Computed values

With DFT-r2SCAN, we obtain for Rh2Ge [Pnma] an ε″ (interband, 3 eV) of 14 and an ε″ (interband, 5 eV) of 8.3.